- hexagonal ScAlN2 (#187), lattice fixed to that of GaAlN2: GW (G0W0 from PBEsol) calculated band gap 3.11 eV